| crystal | space group | system | functional | remark | difference in adsorption energies (H minus Cl) at the r²SCAN level [eV] |
|---|---|---|---|---|---|
| monoclinic Ni₂GaSi | No. 4 | slab: large | r2SCAN | +0.59 eV on another face | 1.00 |
| m-Ni₄B₃ | - | slab: large | r2SCAN | +0.70 eV and +0.85 eV on other faces | 0.98 |